Calculated properties

1. amorphous Si0.51Ca0.49O0.989N0.347: r2SCAN+rVV10 (remark: a learned potential made the glass) clamped-ion relative permittivity 3.10, total static dielectric constant 11.2
2. amorphous (Al2O3)0.754(TiO2)0.246: r2SCAN+rVV10 (remark: a learned potential made the glass) Cahill-Pohl lower limit to the thermal conductivity at 300 K 1.4 W/m-K, Cahill-Pohl minimum thermal conductivity at high temperature 2.0 W/m-K, compressional wave velocity 8.13 km/s, transverse sound speed cT 4.44 km/s
3. amorphous Sb24Te76 (at.%): r2SCAN+D3 (remark: a learned potential made the glass) formation energy per atom 0.035 eV per atom
4. amorphous Al0.75Si0.16Y0.09O0.807N0.516: r2SCAN+rVV10 (remark: a learned potential made the glass; this method failed its lab check; its conductivities tend to be low) Allen-Feldman thermal conductivity at 100 K 0.490 W/m-K, Allen-Feldman thermal conductivity at 150 K 0.778 W/m-K, Allen-Feldman thermal conductivity at 200 K 0.997 W/m-K, Allen-Feldman thermal conductivity at 250 K 1.16 W/m-K, Allen-Feldman thermal conductivity at 400 K 1.43 W/m-K, Allen-Feldman thermal conductivity at 500 K 1.52 W/m-K
5. amorphous Ge48Se32S20 (at.%): r2SCAN+rVV10 (remark: a learned potential made the glass) mean Z*_Ge 2.20 e, mean Z*_S -2.12 e, mean Z*_Se -1.94 e
6. amorphous Al65Y35 oxide: r2SCAN+rVV10 (remark: a learned potential made the glass) mass per unit volume 3.940 g cm⁻³, modulus of elasticity in tension 122.893 GPa, average cation coordination number 5.117, average distance between bonded atoms 2.019 angstrom, formation energy per atom -3.456 eV per atom
7. amorphous (Al2O3)0.575(TiO2)0.425: r2SCAN meta-GGA (remark: a learned potential made the glass) static relative permittivity εr 12.309
8. amorphous Ta28.57O71.43 (at.%), point defect Bi_Ta, average over sites: HSE06 hybrid DFT (remark: this method failed its lab check; a learned potential made the glass) charge-state transition level (0/-) referenced to the VBM 2.25 eV, charge-state transition level (0/-) under the CBM 2.64 eV, charge-state transition level (-/2-) referenced to the VBM 1.36 eV, charge-state transition level (-/2-) under the CBM 3.52 eV, charge-state transition level (0/2-) referenced to the VBM 1.80 eV, charge-state transition level (0/2-) under the CBM 3.08 eV